According to HSE06 hybrid DFT, a MgSc2Ir(110) slab (Fm-3m) (film 4.7 angstroms in thickness) has a calculated bandgap of 0.00 eV.
According to GGA-PBEsol, a neutral vacant F site (Va_F) (site 2 of 3) in FrAgF5 (C2/m) (supercell of 28 atoms) (remark: doubtful) has a density of states within about 0.4 eV of the Fermi energy of 0.284 states/eV per atom.
When AgGaO2 (Pna21) is measured, the band gap is 2.1 eV (β). According to r2SCAN+rVV10+SOC, AgGaO2 (Pna2_1) has a calculated bandgap of 0.59 eV.
According to SCAN, Zr2TiPd4Sb4 (I-42m) (remark: doubtful: it includes the strain energy of another functional's geometry) has an E_f of -0.86 eV atom⁻¹.
At the PET-OMat-S (machine-learned potential) level, a neutral vacant N site (Va_N) (site 5 of 7) in Ga4Al3N7 (Cm) (28-atom simulation cell, with respect to the elemental phases) shows a formation energy of 3.08 eV.
At the PBEsol+D3(BJ) level, a 2D form of NaCN4H3O (Pmma) (layer count 1) shows an E_vac − E_CBM of 1.28 eV.
At the GGA-PBEsol level, RuPdSi4 (R-3m) shows a density of states within about 0.4 eV of the Fermi energy of 0.368 states/eV per atom.
At the r2SCAN meta-GGA level, a Cu dopant on a Ni site (Cu_Ni) in NiBiTe (Pmn2_1) (site fraction 1/8) shows a substitution energy E_sub of 0.43 eV.
According to r2SCAN+SOC, a Pt5In(010) slab (C2/m) (film 8.5 angstroms in thickness) has a WF of 5.20 eV.
According to rev-vdW-DF2, NiF5 (C2/c) has a net magnetic moment μ of 0.20 μB per atom.
According to r2SCAN meta-GGA, a Hf3Zr3GaBi2(10-10) slab (P-62m) (film 13.2 angstroms in thickness) has a calculated bandgap of 0.00 eV.
According to HISS, S substituting for F in Rb2ZrF6 (P-3m1) (1 in 18) has a calculated width of the largest electronic gap close to EF of 3.344 eV, a calculated highest occupied to lowest unoccupied eigenvalue gap of 2.999 eV, a total magnetization of the cell of 1 Bohr magnetons and a highest spin magnetic moment among all atomic sites of 0.729 Bohr magnetons.
At the r2SCAN+rVV10 level, a neutral vacant Ti site (Va_Ti) in TiV2 (Fd-3m) (24-atom supercell, Ti-rich conditions) (remark: doubtful: it includes the strain energy of another functional's geometry) shows a formation energy of 3.15 eV.
At the HSE06 hybrid DFT level, BaSrCu2O8 (P1) shows an energy relative to the composition-weighted average of BaCuO4 and SrCuO4 in their P-1 forms of 5.858 meV/atom.
According to rev-vdW-DF2, a 2D form of HfTe2 (R-3m) (N = 2 layers) has a density of states within about 0.2 eV of the Fermi energy of 0.278 states/eV per atom.
According to HSE06 hybrid DFT, an Al dopant on a Ga site (Al_Ga) (site 1 of 3) in Y2Cu3InGa4 (C222) (site fraction 1/12) has a density of states within about 0.4 eV of the Fermi energy of 0.302 states/eV per atom.
At the SevenNet-0 (machine-learned potential) level, CaZn2TeO6 (R3) shows an E_f of -1.68 eV atom⁻¹.
At the r2SCAN meta-GGA level, the (10-11) surface of hcp Ru (P63/mmc) (6.1 Å film) shows a density of states within about 0.2 eV of the Fermi energy of 1.394 states/eV per atom.
At the optPBE-vdW level, Hf2CrIr (P4/mmm) shows a mean atomic volume of 17.1 Å3/atom.
At the BEEF-vdW level, a Ni dopant on a Pd site (Ni_Pd) in Hf2FePdCu2Al2 (Pmm2) (site fraction 1/4) shows a density of states within about 0.4 eV of the Fermi energy of 0.518 states/eV per atom, a total magnetization of the cell of 0.000 Bohr magnetons and a highest spin magnetic moment among all atomic sites of 1.530 Bohr magnetons.
According to r2SCAN meta-GGA, a neutral vacant C site (Va_C) in Ti4GeC2P (P-6m2) (32-atom simulation cell, with respect to the elemental phases) has a formation energy of 3.07 eV.
At the AM05 level, HfMnPd6 (P6_3/mmc) shows a density of states within about 0.4 eV of the Fermi energy of 0.692 states/eV per atom, a spin polarisation of the electronic states near the Fermi level of 14.86 % and a highest spin magnetic moment among all atomic sites of 3.728 Bohr magnetons.
According to r2SCAN meta-GGA, a Sc dopant on a Sr site (Sc_Sr) (13-fold site) in ordered Ba2.5Sr2.5Mg (C2/m) (site fraction 1/15) has a substitution energy E_sub of 1.22 eV.
At the rVV10 level, a Cl dopant on a Se site (Cl_Se) (next to 2 Ta and 1 W) in TaWS3Se (P1) (site fraction 1/4) shows a density of states within about 0.4 eV of the Fermi energy of 0.395 states/eV per atom.
At the DFT-LDA level, a neutral vacant Cu site (Va_Cu) in Pd5CuSn2 (Pbam) (supercell of 32 atoms) shows a density of states within about 0.4 eV of the Fermi energy of 0.345 states/eV per atom.
At the optB88-vdW level, neutral antisite C on the Al sublattice (C_Al) (site 1 of 2) in Hf4Nb2Al3C3 (C2/c) (supercell of 24 atoms) shows a density of states within about 0.4 eV of the Fermi energy of 0.374 states/eV per atom.
According to HSE06 hybrid DFT, Ca2PtAu (P4/mmm) has a density of states within about 0.4 eV of the Fermi energy of 0.362 states/eV per atom.
According to r2SCAN meta-GGA, a Rb3AuSn4(100) slab (Pmmn) (film 14.1 angstroms in thickness) has an ionization energy of 3.16 eV.
According to PET-OMAD-S (machine-learned potential), Y2PdCuAl4 (Amm2) (remark: without LO-TO splitting) has a highest Γ-point phonon frequency of 356 cm-1.
According to r2SCAN meta-GGA, La5P4Sb (C2/m) has a minimum distance between any two atoms of 2.998 Å.
According to rVV10, an Ag dopant on a Sn site (Ag_Sn) (next to 3 Br and 3 I) in Sn3Br2I4 (P-3m1) (site fraction 1/12) has a substitution energy E_sub of 1.67 eV.
At the PET-OMat-S (machine-learned potential) level, Sn3GeRuP4 (P1) shows a mean atomic volume of 21.5 Å3/atom.